ZnEt2 adsorbed on AlN(0001), with OH on three in four of the top Al atoms and H2O on the rest, coverage 1.00 per nm², intact | r²SCAN+rVV10 (remark: the slab has an unscreened polarization field; the surface is metastable, as it has a lower form) | shortest bond from adsorbate Zn to surface O: 2.13 Å | largest change in Zn-C bond length on adsorption: 0.105 Å
TaP [I41md], free-standing 2.85 nm thick (001) film, 20 atomic layers, unlike faces with the top one Ta-terminated | RPBE on rescaled r²SCAN geometries (remark: this method missed its lab check on elements' work functions) | work function (mean of the top and bottom faces): 4.58 eV